{"compound": "Y4AuAsSe2", "space_group": "P2/m", "system": "+1.6% uniaxial strain along [010]", "method": "OFR2", "N(E) within ~0.2 eV of E_F [states/eV per atom]": 0.585}
{"compound": "MnTa2", "space_group": "I4/mmm", "method": "PBEsol", "N(E) within ~0.2 eV of E_F [states/eV per atom]": 0.394, "⟨v_F⟩ [10⁵ m/s]": 6.196, "isotropic shear modulus μ (Hill approximation) [GPa]": 100.7, "modulus of elasticity (Hill average) [GPa]": 265.2, "elastic constant C11 [GPa]": 421.8, "elastic constant C12 [GPa]": 137.0}
{"compound": "Sb3Se4", "space_group": "R-3m", "system": "-2.4% uniaxial strain parallel to [11-20]", "method": "HSE06+D3(BJ)", "N(E) within ~0.2 eV of E_F [states/eV per atom]": 0.230}
{"compound": "Y3In3Si", "space_group": "Imm2", "method": "PBEsol", "remark": "doubtful: the average over energy may be far from the value at the Fermi level itself, and can even change the other way", "N(E) within ~0.2 eV of E_F [states/eV per atom]": 0.775}
{"compound": "CoCr2Se4", "space_group": "C2/m", "system": "-1.5% equibiaxial strain in (001)", "method": "PBEsol+SOC", "N(E) within ~0.2 eV of E_F [states/eV per atom]": 0.747, "maximum local spin moment [μB]": 2.692, "maximum on-site orbital magnetic moment (absolute value) [μB]": 0.028}
{"compound": "Cu4Pt3", "space_group": "R3m", "system": "+2% equibiaxial strain in (0001)", "method": "HSE12s", "N(E) within ~0.2 eV of E_F [states/eV per atom]": 0.336}
{"compound": "InPd3Sn2", "space_group": "P-6m2", "system": "under 1 GPa pressure", "method": "LAK", "N(E) within ~0.2 eV of E_F [states/eV per atom]": 0.423}
{"compound": "L12 Cu3Pd", "space_group": "Pm-3m", "system": "-2% uniaxial strain parallel to [111]", "method": "vdW-DF2", "N(E) within ~0.2 eV of E_F [states/eV per atom]": 0.359, "⟨v_F⟩ [10⁵ m/s]": 7.187, "strain energy [meV per atom]": 2.308, "uniaxial normal stress (compression negative) [GPa]": -2.553}
{"compound": "GePtSiTi", "space_group": "P4mm", "method": "TM", "N(E) within ~0.2 eV of E_F [states/eV per atom]": 0.693, "⟨v_F⟩ [10⁵ m/s]": 4.097}
{"compound": "TaSiAs", "space_group": "P3112", "method": "r²SCAN", "remark": "doubtful: the average over energy may be far from the value at the Fermi level itself, and can even change the other way", "N(E) within ~0.2 eV of E_F [states/eV per atom]": 0.415}
{"compound": "Pt2Sn5", "space_group": "R-3m", "method": "r²SCAN", "N(E) within ~0.2 eV of E_F [states/eV per atom]": 0.360, "isotropic shear modulus μ (Hill approximation) [GPa]": 30.64, "modulus of elasticity (Hill average) [GPa]": 82.46, "elastic constant C11 [GPa]": 133.0, "elastic constant C12 [GPa]": 70.38, "elastic constant C13 [GPa]": 67.90}
{"compound": "ordered Zr0.25Ti0.75Si0.75Ge0.25", "space_group": "Pm", "method": "revTPSS", "N(E) within ~0.2 eV of E_F [states/eV per atom]": 0.377}
{"compound": "WC-type NbN", "space_group": "P-6m2", "method": "MS2", "N(E) within ~0.2 eV of E_F [states/eV per atom]": 0.092}
{"compound": "2H-NbSe2", "space_group": "P63/mmc", "system": "+2% uniaxial strain along [11-20]", "method": "LDA", "N(E) within ~0.2 eV of E_F [states/eV per atom]": 0.937, "strain energy [meV per atom]": 3.056, "uniaxial normal stress (compression negative) [GPa]": 2.356}
{"compound": "AgAuIn2Zn2", "space_group": "P3m1", "method": "OFR2", "N(E) within ~0.2 eV of E_F [states/eV per atom]": 0.337}
{"compound": "LaIr2GeSi", "space_group": "I4mm", "method": "PBEsol", "N(E) within ~0.2 eV of E_F [states/eV per atom]": 0.386, "isotropic shear modulus μ (Hill approximation) [GPa]": 98.81, "modulus of elasticity (Hill average) [GPa]": 244.6, "elastic constant C11 [GPa]": 292.2, "elastic constant C12 [GPa]": 125.1, "elastic constant C13 [GPa]": 92.75}
{"compound": "Co2Cu2Ni", "space_group": "C2/m", "method": "optPBE-vdW", "N(E) within ~0.2 eV of E_F [states/eV per atom]": 1.037, "spin polarisation of the electronic states near the Fermi level [%]": -68.10, "maximum local spin moment [μB]": 1.521}
{"compound": "CdGaMgTi", "space_group": "Pmmm", "method": "r²SCAN", "N(E) within ~0.2 eV of E_F [states/eV per atom]": 0.448, "⟨v_F⟩ [10⁵ m/s]": 4.479, "isotropic shear modulus μ (Hill approximation) [GPa]": 53.26, "modulus of elasticity (Hill average) [GPa]": 132.7, "Poisson's ratio (Hill)": 0.245, "polycrystalline longitudinal sound velocity [km/s]": 5.152}
{"compound": "Al3Co4Ti", "space_group": "P4/mmm", "system": "(110)-plane biaxial strain: +2.4%, cell clamped out of plane", "method": "PBEsol", "remark": "doubtful: the average over energy may be far from the value at the Fermi level itself, and can even change the other way", "N(E) within ~0.2 eV of E_F [states/eV per atom]": 0.621}
{"compound": "CuNi2Se6", "space_group": "C2/m", "method": "r²SCAN", "remark": "doubtful: it relaxed to a cell whose proportions differ from the given one's by over 8%", "N(E) within ~0.2 eV of E_F [states/eV per atom]": 0.429, "isotropic shear modulus μ (Hill approximation) [GPa]": 20.45, "modulus of elasticity (Hill average) [GPa]": 53.66, "Poisson's ratio (Hill)": 0.312, "polycrystalline longitudinal sound velocity [km/s]": 3.429, "transverse wave speed c_T in a polycrystalline solid [km/s]": 1.792}
{"compound": "SrAg2Sn2", "space_group": "P4/nmm", "method": "r2SCAN+rVV10+SOC", "remark": "doubtful", "N(E) within ~0.2 eV of E_F [states/eV per atom]": 0.459}
{"compound": "AlNb3", "space_group": "P4/mmm", "system": "applied [110]–[001] shear of +4.5%", "method": "AM05", "N(E) within ~0.2 eV of E_F [states/eV per atom]": 0.671}
{"compound": "ordered Mg0.5Zn0.5S0.5Se0.5", "space_group": "P2/m", "method": "vdW-DF-cx", "N(E) within ~0.2 eV of E_F [states/eV per atom]": 0.185}
{"compound": "Pt2ZnGe2", "space_group": "P-3m1", "system": "at 8 GPa", "method": "rev-vdW-DF2", "N(E) within ~0.2 eV of E_F [states/eV per atom]": 0.405}
{"compound": "Cu3Ti", "space_group": "Pm-3m", "method": "HSE06", "remark": "doubtful: the run may have ended in a false, metastable or unconverged electronic or spin state", "N(E) within ~0.2 eV of E_F [states/eV per atom]": 0.626, "spin polarisation of the electronic states near the Fermi level [%]": 36.32}
{"compound": "GeRh8", "space_group": "I4/mmm", "system": "+3% equibiaxial strain in (110)", "method": "optB88-vdW", "N(E) within ~0.2 eV of E_F [states/eV per atom]": 1.433}
{"compound": "BaGe2", "space_group": "P6/mmm", "system": "with the lattice vectors of BaSi2", "method": "rVV10+SOC", "N(E) within ~0.2 eV of E_F [states/eV per atom]": 0.576, "⟨v_F⟩ [10⁵ m/s]": 5.306}
{"compound": "TaV2C2", "space_group": "Cmc21", "method": "PBEsol", "N(E) within ~0.2 eV of E_F [states/eV per atom]": 0.450}
{"compound": "In5P2Sb3", "space_group": "Immm", "method": "optB88-vdW", "N(E) within ~0.2 eV of E_F [states/eV per atom]": 0.564}
{"compound": "GePt2Si2", "space_group": "P63/mmc", "system": "with the lattice vectors of Pt2SnSi2", "method": "HSE06", "N(E) within ~0.2 eV of E_F [states/eV per atom]": 0.284}
{"compound": "L12 Pt3Ga", "space_group": "Pm-3m", "method": "PBEsol", "N(E) within ~0.2 eV of E_F [states/eV per atom]": 0.648, "⟨v_F⟩ [10⁵ m/s]": 3.559}
{"compound": "BaBi2Sn", "space_group": "Cmcm", "system": "(100)-plane biaxial strain: +3%, cell clamped out of plane", "method": "LDA", "N(E) within ~0.2 eV of E_F [states/eV per atom]": 0.477}